First-principles data

- HfW3Pd4Si4 in Pm, no. 6: r²SCAN (remark: doubtful: the cell and its end members may not have kept one structure) energy relative to the composition-weighted average of WPdSi and HfPdSi in their Pnma forms -9.370 meV per atom